{"compound": "ferroelectric orthorhombic (Pca2_1) HfO2 with 3.12% uncompensated oxygen vacancies (per O site)", "system": "(111) film at +2% biaxial strain, Hf32O62 cell", "method": "HSE06 on r²SCAN+rVV10 geometries", "remark": "not checked against measurements", "computed band gap (counting any defect levels) [eV]": 2.07}
{"compound": "monolayer WSe2 sandwiched between two MoSe2 monolayers with the bottom-to-top stacking sequence AbA CaC AcA", "system": "sites lettered from the bottom, anions in capitals, strained to a common lattice", "method": "HSE06 on r²SCAN+rVV10 geometries", "remark": "not checked against measurements", "computed band gap [eV]": 1.56}
{"compound": "wurtzite AlN with 4.17% Be and 4.17% Hf on the cation sublattice", "system": "stress-free, one quasi-random Al44Be2Hf2N48 cell", "method": "hybrid DFT (HSE06)", "remark": "this method missed its lab check", "computed band gap (counting any defect levels) [eV]": 5.32}
{"compound": "monoclinic (P21/c) ZrO2 with Sr on 3.12% of the cation sites and compensating vacancies on 1.56% of the O sites", "system": "clamped to the polar phase's (111) plane at +1% biaxial strain, in its own lowest orientation, one quasi-random Zr31SrO63 cell", "method": "DFT (PBEsol)", "remark": "not checked against measurements", "computed band gap (counting any defect levels) [eV]": 3.56}